Calculated properties

Al8P5Bi2As (Pm, no. 6)
functional: LC-ωPBE
remark: doubtful: it includes the strain energy of another functional's geometry
energy of mixing from Al8P5As3 and Al8P5Bi3 in the Pm structure: 10.83 meV/atom